Computed values

formula & symmetry & case & theory & remark & base-10 logarithm of the solid solubility of hydrogen at 100 °C in atoms per matrix atom & base-10 logarithm of the solid solubility of hydrogen at 400 °C in atoms per matrix atom & base-10 logarithm of the solid solubility of hydrogen at 800 °C in atoms per matrix atom \\
\hline
NbSi$_{2}$ (niobium disilicide) & P6$_{2}$22, hexagonal & H interstitial, under 1 bar of H2, if no compound forms & PBEsol on rescaled r2SCAN geometries & not checked against measurements & -11.8 & -8.2 & -6.5 \\